Calculated properties

r2SCAN shifted to the HSE06 gap predicts that La2OSeCl2 (Pmc21) has a lowest photon energy with direct absorption coefficient α_dir ≥ 1 μm⁻¹ of 3.58 eV, a calculated offset of the absorption onset above the band gap of 0.73 eV, a lowest photon energy with direct absorption coefficient α_dir ≥ 10 μm⁻¹ of 4.02 eV, an absorption coefficient at 589 nm from direct transitions of 0.00 per μm and a η_max of an ideal 0.5 μm thick solar cell (direct transitions only) of 2.5 %.
r2SCAN+U shifted to the HSE06 gap predicts that Li4MnCr3(PO4)4 (Pm) has a lowest photon energy with direct absorption coefficient α_dir ≥ 1 μm⁻¹ of 3.52 eV, a calculated offset of the absorption onset above the band gap of 0.03 eV, a lowest photon energy with direct absorption coefficient α_dir ≥ 10 μm⁻¹ of 7.52 eV, an absorption coefficient at 589 nm from direct transitions of 0.00 per μm and a η_max of an ideal 0.5 μm thick solar cell (direct transitions only) of 1.0 %.
r2SCAN+rVV10 shifted to the HSE06 gap predicts that Cu6Cs4S5 (No. 157) has a lowest photon energy with direct absorption coefficient α_dir ≥ 1 μm⁻¹ of 3.17 eV, a calculated offset of the absorption onset above the band gap of 0.22 eV, a lowest photon energy with direct absorption coefficient α_dir ≥ 10 μm⁻¹ of 3.35 eV, an absorption coefficient at 589 nm from direct transitions of 0.00 per μm and a η_max of an ideal 0.5 μm thick solar cell (direct transitions only) of 2.7 %.
r2SCAN+rVV10 shifted to the HSE06 gap predicts that Ba2SiSe4 (No. 62) has a lowest photon energy with direct absorption coefficient α_dir ≥ 1 μm⁻¹ of 3.34 eV, a calculated offset of the absorption onset above the band gap of 0.25 eV, a lowest photon energy with direct absorption coefficient α_dir ≥ 10 μm⁻¹ of 3.96 eV, an absorption coefficient at 589 nm from direct transitions of 0.00 per μm and a η_max of an ideal 0.5 μm thick solar cell (direct transitions only) of 2.3 %.
r2SCAN+rVV10 shifted to the HSE06 gap predicts that C10H9AuBrNS (No. 2) has a lowest photon energy with direct absorption coefficient α_dir ≥ 1 μm⁻¹ of 3.95 eV, a calculated offset of the absorption onset above the band gap of 0.04 eV, a lowest photon energy with direct absorption coefficient α_dir ≥ 10 μm⁻¹ of 4.23 eV, an absorption coefficient at 589 nm from direct transitions of 0.00 per μm and a η_max of an ideal 0.5 μm thick solar cell (direct transitions only) of 0.0 %.
r2SCAN shifted to the HSE06 gap predicts that Y2SiO5 (P21/c) has a lowest photon energy with direct absorption coefficient α_dir ≥ 1 μm⁻¹ of 6.78 eV, a calculated offset of the absorption onset above the band gap of 0.26 eV, a lowest photon energy with direct absorption coefficient α_dir ≥ 10 μm⁻¹ of 7.22 eV, an absorption coefficient at 589 nm from direct transitions of 0.00 per μm and a η_max of an ideal 0.5 μm thick solar cell (direct transitions only) of 0.0 %.
r2SCAN shifted to the HSE06 gap predicts that SiPN3 (P21) has a lowest photon energy with direct absorption coefficient α_dir ≥ 1 μm⁻¹ of 5.89 eV, a calculated offset of the absorption onset above the band gap of 0.11 eV, a lowest photon energy with direct absorption coefficient α_dir ≥ 10 μm⁻¹ of 6.59 eV, an absorption coefficient at 589 nm from direct transitions of 0.00 per μm and a η_max of an ideal 0.5 μm thick solar cell (direct transitions only) of 0.0 %.
r2SCAN+rVV10 shifted to the HSE06 gap predicts that C8H15NO6 (No. 1) has a lowest photon energy with direct absorption coefficient α_dir ≥ 1 μm⁻¹ of 5.55 eV, a calculated offset of the absorption onset above the band gap of 0.37 eV, a lowest photon energy with direct absorption coefficient α_dir ≥ 10 μm⁻¹ of 6.45 eV, an absorption coefficient at 589 nm from direct transitions of 0.00 per μm and a η_max of an ideal 0.5 μm thick solar cell (direct transitions only) of 0.0 %.
r2SCAN+rVV10 shifted to the HSE06 gap gives K2Tl2PbCl6 (C2/m) a lowest photon energy with direct absorption coefficient α_dir ≥ 1 μm⁻¹ of 4.25 eV, a calculated offset of the absorption onset above the band gap of 0.12 eV, a lowest photon energy with direct absorption coefficient α_dir ≥ 10 μm⁻¹ of 4.53 eV, an absorption coefficient at 589 nm from direct transitions of 0.00 per μm and a η_max of an ideal 0.5 μm thick solar cell (direct transitions only) of 0.0 %.
r2SCAN+rVV10 shifted to the HSE06 gap gives C32H32N2O3 (No. 5) a lowest photon energy with direct absorption coefficient α_dir ≥ 1 μm⁻¹ of 4.36 eV, a calculated offset of the absorption onset above the band gap of 0.00 eV, a lowest photon energy with direct absorption coefficient α_dir ≥ 10 μm⁻¹ of 4.44 eV, an absorption coefficient at 589 nm from direct transitions of 0.00 per μm and a η_max of an ideal 0.5 μm thick solar cell (direct transitions only) of 0.0 %.
r2SCAN+rVV10 shifted to the HSE06 gap gives ThCs2Br6 (No. 164) a lowest photon energy with direct absorption coefficient α_dir ≥ 1 μm⁻¹ of 5.43 eV, a calculated offset of the absorption onset above the band gap of 0.18 eV, a lowest photon energy with direct absorption coefficient α_dir ≥ 10 μm⁻¹ of 5.49 eV, an absorption coefficient at 589 nm from direct transitions of 0.00 per μm and a η_max of an ideal 0.5 μm thick solar cell (direct transitions only) of 0.0 %.
r2SCAN+rVV10 shifted to the HSE06 gap gives CdC4N2H4Cl2 (No. 12) a lowest photon energy with direct absorption coefficient α_dir ≥ 1 μm⁻¹ of 4.17 eV, a calculated offset of the absorption onset above the band gap of 0.33 eV, a lowest photon energy with direct absorption coefficient α_dir ≥ 10 μm⁻¹ of 4.30 eV, an absorption coefficient at 589 nm from direct transitions of 0.00 per μm and a η_max of an ideal 0.5 μm thick solar cell (direct transitions only) of 0.0 %.